According to PBEsol, Nb2WMoS8 (Pmm2) (remark: doubtful: it includes the strain energy of another functional's geometry) has a ΔH_f of -1.07 eV atom⁻¹.
At the vdW-DF-C09 level, monoclinic HfTa₂Nb₄N₇ (Cm) (remark: doubtful: it includes the strain energy of another functional's geometry) shows a ΔH_f of -1.59 eV atom⁻¹.
According to GFN1-xTB (tight binding), tetragonal Pt₇Rh (P4/mmm) has a volume per atom of 17.0 A^3/atom.
At the PBE level, tetragonal NaLaVO₄ (I4mm) shows a ΔH_f of -2.66 eV atom⁻¹.
According to r2SCAN, a two-dimensional (2D) nanosheet of ZrSnS₂Se₂ (remark: doubtful) has a VBM depth below vacuum of 6.43 eV.
At the MS2 level, B2NP (R3m) shows an orientationally averaged effective hole mass (harmonic average) of 0.330 mₑ.
At the PET-OMat-S (machine-learned potential) level, orthorhombic magnesium silicon nitride (Ima2) shows a volume per atom of 12.0 A^3/atom.
According to HSE06, hexagonal-diamond Ge (P63/mmc) (+0.5% uniaxial strain along [11-20]) has a calculated minimum vertical band gap of 0.216 eV.
According to vdW-DF, AgLuS2 (R-3m) (on the lattice of KLuS2) has a calculated minimum vertical band gap of 1.605 eV.
According to PBEsol, GeSiO4 (Cmmm) (-1% biaxial strain in the (001) plane) has a length of lattice vector a of 6.001 Å, a lattice constant b of 6.067 Å, a c of 2.802 Å, a crystal density of 5.362 g/cm³, a mean nearest-neighbour distance of 1.799 Å and a smallest first-neighbour distance of silicon of 1.778 Å.
According to PBEsol, In4Al3P3As4 (R3m) has an orientationally averaged effective hole mass (harmonic average) of 0.147 mₑ.
At the PBEsol level, Ti8Si5Ge3 (P2/m) (+3% uniaxial strain along [001]) shows a length of lattice vector a of 4.285 Å, a lattice constant b of 3.573 Å, a c of 15.55 Å, a crystal density of 5.186 g/cm³, a mean nearest-neighbour distance of 2.629 Å and a smallest first-neighbour distance of silicon of 2.597 Å.
At the PBEsol level, γ-TaNO (-0.8% axial strain in the [100] direction) (remark: doubtful) shows an orientationally averaged effective hole mass (harmonic average) of 1.062 mₑ.
According to revTPSS, cubic LuCu₂In (Fm3̄m) (in the LuAu₂In lattice) has a DOS within ~0.2 eV of E_F of 0.389 states/eV per atom and a Fermi-surface average of v_F of 7.174 10⁵ m/s.
At the BLYP level, ZrVF6 (I4/mmm) shows a maximum local spin moment of 2.539 μ_B.
At the revTPSS level, Sc3TaO7 (C2221) (-1% biaxial strain in the (001) plane) shows an orientationally averaged effective hole mass (harmonic average) of 1.875 mₑ.